First-principles data

BaAlGeF (space group P4/nmm), neutral F vacancy, 32-atom cell by HSE06 -> calculated gap between filled and empty levels 0.000 eV